Within r2SCAN, GeSb₂Se₄ (R-3m) (remark: doubtful: it includes the strain energy of another functional's geometry) is found to have an energy difference ΔE with respect to the I-4m2 phase of 161.3 meV atom⁻¹.

PbSi (F-43m) was studied in PET-OMAD-S (machine-learned potential), where its energy difference ΔE with respect to the I-4m2 phase equals -50.26 meV atom⁻¹.

Within LDA+SOC, SiGa (P6₃/mmc) (remark: doubtful: it includes the strain energy of another functional's geometry) is found to have an energy difference ΔE with respect to the I-4m2 phase of 80.71 meV atom⁻¹.

Within SCAN, PbGa (Pm-3m) (remark: doubtful) is found to have an energy difference ΔE with respect to the I-4m2 phase of -24.74 meV atom⁻¹.